Calculated properties

Compound & Case & Theory & Remark & E$_{elec}$(products) − E$_{elec}$(reactants) [eV] & Reaction free energy at 200 °C with each gas at 1 bar [eV] & Reaction free energy at 300 °C with each gas at 1 bar [eV] & Reaction free energy at 400 °C with each gas at 1 bar [eV] \\
\hline
reaction Co(acac)2(g) + 4 SiH3Cl(g) → CoSi2(s) + 3/2 CH3CCC(CH3)O(g) + 2 SiCl2(g) + 5/2 CO(g) + 17/2 H2(g) & acac: acetylacetonate & rev-vdW-DF2 & this method missed its lab check, putting depositions too far uphill & 7.52 & 0.11 & -1.21 & -2.54 \\
reaction WO2Cl2(g) + 2/3 NH3(g) → W(s) + 1/3 N2(g) + O2(g) + 2 HCl(g) & - & r2SCAN+rVV10//rev-vdW-DF2 & this method missed its lab check, putting depositions too far uphill & 6.19 & 4.97 & 4.76 & 4.55 \\
reaction 1/3 AlH3(N(CH3)3)(g) + 1/3 [CuI]3(g) → Cu(s) + 1/3 AlI3(g) + 1/3 N(CH3)3(g) + 1/2 H2(g) & - & r2SCAN+rVV10//rev-vdW-DF2 & this method missed its lab check, putting depositions too far uphill & -0.92 & -1.17 & -1.21 & -1.26 \\
reaction Ti(CH3)Cl3(g) + 7 SiH3Cl(g) → TiSi2(s) + 5 SiCl2(g) + 10 H2(g) + CH4(g) & - & rev-vdW-DF2 & this method missed its lab check, putting depositions too far uphill & 5.15 & 0.20 & -0.73 & -1.67 \\
reaction Co(iPr-amd)2(g) + 8 O3(g) → Co(s) + 12 CO2(g) + 4 HCN(g) + 15 H2(g) & iPr-amd: N,N'-diisopropylacetamidinate & r2SCAN+rVV10//rev-vdW-DF2 & this method missed its lab check, putting depositions too far uphill & -48.39 & -65.26 & -68.16 & -71.08 \\
reaction MoF6(g) + 14 SiHCl3(g) → MoSi2(s) + 21/2 SiCl4(g) + 3/2 SiF4(g) + 7 H2(g) & - & r2SCAN+rVV10//rev-vdW-DF2 & this method missed its lab check, putting depositions too far uphill & -7.98 & -9.22 & -9.42 & -9.63 \\
reaction Ni(acac)2(g) + 2 BH3(g) → Ni(s) + 2 BH2OC(CH3)(CHC(CH3)(O))(g) + H2(g) & acac: acetylacetonate & RPBE//rev-vdW-DF2 & this method missed its lab check, putting depositions too far uphill & -3.57 & -3.41 & -3.38 & -3.36 \\
reaction Rh(EtCp)(CO)2(g) + 0.4565 (CH3)3CNH2(g) → Rh(s) + 1.196 cyclo[C(CHCH3)CHCHCHCH](g) + 2 HCHO(g) + 0.4565 HCN(g) & - & optB88-vdW//rev-vdW-DF2 & this method missed its lab check, putting depositions too far uphill & 3.53 & 1.63 & 1.30 & 0.96 \\
reaction Ru(hfac)2(CO)2(g) + 18 H2O(g) → Ru(s) + 12 CO2(g) + 13 H2(g) + 12 HF(g) & hfac: hexafluoroacetylacetonate & r2SCAN+rVV10//rev-vdW-DF2 & this method missed its lab check, putting depositions too far uphill & 2.87 & -11.00 & -13.29 & -15.63 \\
reaction 2 MoCl5(g) + 10/3 NH3(g) → Mo2N(s) + 7/6 N2(g) + 10 HCl(g) & - & optB88-vdW//rev-vdW-DF2 & this method missed its lab check, putting depositions too far uphill & 3.50 & -0.99 & -1.71 & -2.45 \\
reaction 3 Al(CH3)3(g) + ZrI4(g) → ZrAl3(s) + 5/2 C2H6(g) + 4 CH3I(g) & - & RPBE//rev-vdW-DF2 & this method missed its lab check, putting depositions too far uphill & 1.83 & 1.53 & 1.43 & 1.34 \\